DFT results

Compound, Case, Functional, Remark, Result
bare Mo(110), "reaction TaCl5 → TaCl4* + Cl* (dissociative adsorption), 1.12 nm² cell", r2SCAN+rVV10, -, zero-point correction to the adsorption energy before reaction 0.01 eV
"Zr adatom on free-standing 1L 1H-MoS2 with a V_Mo + 3V_S defect complex of adjacent sites, cut from the upper face", -, HSE06+rVV10 on r2SCAN+rVV10 geometries, the same calculation in r2SCAN+rVV10 missed its lab check, "binding energy (at its deepest site, against the free atom, positive if bound) 8.73 eV; energy relative to an adatom on the pristine sheet (at its deepest site) -5.60 eV"
"TS2 (Ga–O bond cleavage, Ga2O3 model cluster Ga(OH)2(H2O)-OGa(OH)2(H2O), aqueous F⁻ etchant)", "3 further explicit waters, etchant at 1 mol/L, a path on which the metal first binds the new group; at this point: Ga-O breaks", ωB97M-V/SMD//B3LYP-D4, -, Ga-O Wiberg bond order (bond to the leaving group) 0.12; intrinsic atomic orbital charge on the central Ga 1.36 e; intrinsic atomic orbital charge on the leaving O -0.89 e
the gas-phase reaction [ZnClBr]2 → 2 ZnClBr, -, a collision-limit estimate on PBE0-D3(BJ), not checked against measurements, log10 of an upper bound on the high-pressure rate constant in s⁻¹ (200 °C) 7.3; log10 of an upper bound on the high-pressure rate constant in s⁻¹ (300 °C) 9.1; log10 of an upper bound on the high-pressure rate constant in s⁻¹ (400 °C) 10.3
oxygen vacancy (V_O) close to the interface between amorphous HfO2 and amorphous InGa3Zn2O8, "0.2 Å into the amorphous HfO2 from interface 1, total charge 0, reaction: the O vacancy + H2 → 2 H on its cations", RPBE, one path at one site in one model; the products have a lower arrangement; not checked against measurements, reverse barrier 0.62 eV
amorphous InGaZnO4 (cooled at 270 K/ps), "O atom (neighbours Ga at 1.81 Å (which has 4 O), In at 2.09 Å (6 O), In at 2.14 Å (6 O)), defect-free, quenched sample 6", LAK ΔSCF on r2SCAN geometries, not checked against measurements; a learned potential made the glass, core-level O 1s binding-energy shift (relative to its element's mean in the defect-free film) -0.10 eV
CF4 adsorbed on bare TiN(100), "coverage 0.86 per nm², intact", r2SCAN+rVV10, this method missed its lab check; the program warned about an electronic state, adsorption energy (negative if bound) -0.33 eV
elementary step cyclo[C(CH(CH2)2)CCHC(CH3)(O)CCH]* -> cyclo[C(CH(CH)(CH2))CCHC(CH3)(O)CCH]* + H* on the Ru(10-15) surface, -, harmonic transition-state theory on rev-vdW-DF2, this method missed its lab check on barriers, "log10 of the forward rate constant in s⁻¹ (200 °C) 8.8; log10 of the forward rate constant in s⁻¹ (300 °C) 9.5; log10 of the forward rate constant in s⁻¹ (400 °C) 10.0; log10 of the backward rate constant in s⁻¹ (300 °C, per site at unit coverages) 5.4"